DFT results

a-InGaZnO4 at a low density of 5.24 g/cm³, O atom (neighbours Ga at 1.89 Å (which has 4 O), Zn at 2.05 Å (4 O), In at 2.15 Å (5 O), In at 2.33 Å (4 O); 3.13 Å from the defect) at an O vacancy (charge +1; the missing O was bonded to 2 In and 2 Zn; nearest metals In at 1.8 Å, In at 2.1 Å, Zn at 2.2 Å, Zn at 2.3 Å and Ga at 3.4 Å) | r²SCAN (remark: a learned potential made the glass; this form is never the stable one in HSE06) | site-projected s spin magnetisation (PAW sphere) 0.004 electrons | spin-up minus spin-down p occupancy of the atom's PAW sphere 0.047 electrons